Simulation summary

| compound | symmetry | method | electronic density of states near the Fermi level (within about 0.2 eV) [states/eV per atom] |
|---|---|---|---|
| Zr2PdNiCu2In2 | P-4m2 | r²SCAN+rVV10 | 0.392 |